DFT results

Within r2SCAN, VAl2Fe (Cccm) is found to have a net magnetization of 0.64 Bohr magnetons per atom.

Pd8CuNiIn6 (I4/mmm, No. 139) was studied in SevenNet-l3i5 (machine-learned potential), where its formation energy from the elements equals -0.41 eV atom⁻¹.

Within r2SCAN, Ti2VPtN (P4/mmm, No. 123) (-1.5% biaxial strain in the (110) plane) is found to have a calculated VBM–CBM gap of 0.00 eV.

Ba4AsS3 (Pm-3m) (+3.6% biaxial strain in the (111) plane) was studied in PBEsol, where its average volume per atom equals 33.6 Å3/atom.

Within r2SCAN, Y6WO12 (R-3, No. 148) (+1% uniaxial strain along [0001]) (remark: doubtful) is found to have a mh* (harmonic average over directions) of 2.196 m_0.

Within LDA, La4InGa3O12 (P-1, No. 2) (remark: doubtful: it includes the strain energy of another functional's geometry) is found to have a formation energy from the elements of -2.91 eV atom⁻¹.

CrNi6Al (P4/mmm, No. 123) (on the lattice of CrNi6Sn) was studied in AM05 (remark: doubtful: a control may not isolate what it is meant to, or may not be quite as described), where its maximum site-projected spin moment equals 1.559 μB.

Hf3Sc3Rh4In6 (Amm2, No. 38) was studied in LDA (remark: doubtful: it includes the strain energy of another functional's geometry), where its formation energy from the elements equals -0.66 eV atom⁻¹.

C2H3N (P21/c, No. 14) (at 6 GPa) was studied in HSE06+D3(BJ), where its calculated VBM–CBM gap equals 7.43 eV.

Li2Cd2PSb (R3m, No. 160) was studied in BEEF-vdW (remark: without LO-TO splitting), where its highest phonon wavenumber at q = 0 (without LO–TO splitting) equals 328 cm^-1.

Within GW (G0W0@PBEsol), L10 TiRh is found to have a calculated VBM–CBM gap of 0.00 eV. In experiments on TiRh (phase not stated), the band gap is 0 eV (a metal, no gap).

Within MVS, Hf2CuAs4 (P-4m2, No. 115) is found to have a near-Fermi-level density of states (DOS, window half-width ≈ 0.2 eV) of 0.147 states/eV per atom.